Crystal	Symmetry	System	Theory	Remark	Result
reaction Mo(C6H6)2* → Mo(C6H6)* + C6H6* on Si-terminated tetragonal MoSi2(112) precovered with 1.2 C6H6 per nm²	-	1.65 nm² cell	optB88-vdW//rev-vdW-DF2	the same calculation in rev-vdW-DF2 missed its lab check on clean surfaces' barriers; an adsorbed state may be short-lived; the path may rise further; only an estimate, as no saddle converged	activation barrier from the adsorbed reactant 0.05 eV
RuAl	Pm$\bar{3}$m	molybdenum diffusion via vacancies, starting from Mo on Ru's site and a vacancy of Ru, whose lowest pair has Mo moved to Al's site	PBEsol on r2SCAN geometries	the same calculation in r2SCAN missed its lab check; an upper bound	activation energy of diffusion at a fixed vacancy concentration 2.26 eV
initially bare cubic TaN(100) after substitution of 2.6 N per nm², each by 3 Cl	-	removal of one surface atom as TaCl(g), 0.77 nm² cell	RPBE//r2SCAN+rVV10	not checked against measurements; an upper bound; r2SCAN+rVV10's magnetism here may be an artefact; the starting surface has a lower form	removal energy (at the easiest site found, with any ligands taken from the surface) 6.29 eV
magnesium at the Σ9 (114)[1$\bar{1}$0] symmetric tilt grain boundary in bcc tungsten	-	substituting for W 2.7 Å from the boundary plane, one solute atom per 0.85 nm²	r2SCAN	this method missed its lab check	segregation energy from a substitutional site in bulk W (negative if bound) 0.00 eV